Computed values

Q: What does HSE give for interstitial O atom in the vicinity of the a-HfO2/a-InGaZn4O7 interface (0.5 Å into the amorphous InGaZn4O7 from interface 1, bonded to 1 Ga + 1 In + 2 Zn at charge 0, bonded to 1 Ga + 1 In + 2 Zn at charge -2) (remark: one site in one model; the defect moves or rebonds away from this site)?
A: The total spin moment in charge state 0 is 0.00 Bohr magnetons, the closest-neighbor bond length of the O atom, to Ga, charge state 0 is 1.909 Å and the IAO atomic charge of O for the defect in charge state 0 is -1.04 e.

Q: What does RPBE-D3(0) on r2SCAN+rVV10 geometries give for one B atom on free-standing monolayer h-BN with a four-atom hole (one B and its three neighbours) (where it lands) (remark: bonds of the sheet break open)?
A: The net spin magnetic moment μs is 1 Bohr magnetons.

Task: estimate the HSE result for an In vacancy near the interface of pseudomorphic In0.5Ga0.5As on InP(001) (0.8 Å into the InP from interface 1, at a site bonded to 2 As + 2 P) (remark: one site in one model).
Answer: total spin moment in charge state -2 1 Bohr magnetons, minimum P–P distance across the vacancy (q = -2) 3.67 Å and largest atomic Hirshfeld spin population, on As, charge state -2 0.28 Bohr magnetons

Task: estimate the HSE result for Hf on Ga's site near the interface of amorphous Al2O3 on amorphous InGaZnO4 (0.4 Å into the amorphous InGaZnO4 from interface 2, at a site bonded to 5 O) (remark: one site in one model).
Answer: total spin moment in charge state +1 0.00 Bohr magnetons, closest-neighbor bond length of the Hf atom, to O, charge state +1 1.977 Å and IAO atomic charge of Hf for the defect in charge state +1 1.57 e